Calculated properties

Compound & Symmetry & System & Theory & Remark & net spin moment [μB per atom] \\
\hline
trigonal Al5Ni4Co & #156 & at 2 GPa & HSE06 & - & 0.3 \\
trigonal ReLi2Cl6 & #162 & - & PBEsol+SOC & not the ground state & 0.3 \\
V2Mn3Al & Cmmm & - & PBEsol & doubtful & 0.3 \\
tetragonal CoNi4La2Si3 & #115 & +5.4% [100]/[001] shear strain & r²SCAN & - & 0.2 \\
double perovskite strontium nickel tungstate & #87 & [001] axis strained uniaxially by +2% & PBEsol+U & - & 0.2 \\
monoclinic Al3Cu6Eu2Ba & #12 & ε_biax = +3.6% in the (010) plane & r²SCAN & - & 1.2 \\
orthorhombic ZnGaFe & #47 & - & r²SCAN & - & 0.7 \\
orthorhombic MnSc2TeO8 & #65 & spins antiparallel between neighbouring (010) planes & TPSSh & - & 0.0 \\